Simulation summary

Al2S3 (aluminum sulfide) (R-3c), (10-10) slab, 5.2 Å thick | r2SCAN | electron affinity χ 3.57 eV